Crystal; System; Method; Remark; Result
the reaction Ru(CH3C(CH)CHC(CH2)CH3)(EtCp)* → Ru(EtCp)* + CH3C(CH)CHC(CH2)CH3* on Ru(0001); -; rev-vdW-DF2; "this method missed its lab check; the barrier may be far too high, as the path may not begin at the reactant's lowest pose"; activation barrier from the adsorbed reactant 0.37 eV
NH₃* → NH₂* + H* on Mo(110) precovered with 5.3 Cl/nm²; slab area 1.12 × 10⁻¹⁴ cm² per cell; r2SCAN+rVV10//rev-vdW-DF2; "the same calculation in rev-vdW-DF2 missed its lab check on clean surfaces' barriers; the layer rearranges into a higher form than its reference, and a lower one may exist"; "activation barrier from the adsorbed reactant 1.03 eV; reverse activation barrier from the separately adsorbed products 1.65 eV; energy of the transition state less that on the clean surface, both relative to the gas 0.42 eV"